Computed values

| formula | space group | system | method | remark | result |
|---|---|---|---|---|---|
| Hf₂ZnN (hafnium zinc nitride) | No. 166 | (0001) biaxial strain, ε_∥ = +2.4%, ε_⊥ = 0 | PET-OMat-S (machine-learned potential) | - | lowest optical phonon at the zone centre (negative if imaginary) 100.1 cm⁻¹ |
| Cd₄Zn₃S₆Se | No. 160 | - | MACE-MPA-0 (machine-learned potential) | without LO-TO splitting | highest zone-center phonon frequency 307 cm⁻¹ |
| ordered Ta₀.₅Nb₀.₅Mo₃ | No. 123 | (100) plane strained biaxially by +2% | r2SCAN+SOC | - | density of states within about 0.2 eV of the Fermi level 0.488 states/eV per atom; energy relative to the unstrained cell 15.06 meV/atom; mean in-plane stress, positive in tension 7.243 GPa |
| Ca₈N₂P₂TeSe | No. 38 | - | r2SCAN+D4 | - | mean electronic relative permittivity 6.593; long-wavelength refractive index (mean over directions) 2.568 |
| intermetallic La₃Zn₂Al | No. 123 | - | HSE06 | - | volume 27.2 Å³ per atom |
| ordered Cd₀.₅Hg₀.₅S | No. 115 | superlattice with a 1 + 1 repeat | HISS | - | theoretical band gap 1.63 eV |
| CaMg3C4N8 | R-3m | - | PET-OMAD-S (machine-learned potential) | - | mean lattice thermal conductivity at 300 K 7.906 W/(m K); lattice thermal conductivity across the c axis at 300 K 8.061 W/(m K); lattice thermal conductivity along the c axis at 300 K 7.594 W/(m K); mean lattice thermal conductivity at 300 K with a single isotope of each element 7.987 W/(m K) |
| intermetallic WRu₂Ni | No. 123 | -2% [001] uniaxial strain | MACE-MPA-0 (machine-learned potential) | - | lowest optical phonon at the zone centre (negative if imaginary) 117.9 cm⁻¹ |